DFT results

Compound & Symmetry & Theory & Net moment [μB per atom] \\
\hline
BrClV & No. 8 & r2SCAN+D3(BJ) & 0.00 \\